First-principles data

- Zn2HfPbO6 (R3): SevenNet-0 (machine-learned potential) elastic constant C44 46.01 GPa
- MnFe2Pt3Ni6 (Pmm2), +1.5% shear strain between [001] and [100]: DFT-PBEsol mean distance to the nearest neighbour 2.541 Å, shortest distance from Mn to its first shell of neighbours 2.562 Å, longest distance from Mn to its first shell of neighbours 2.628 Å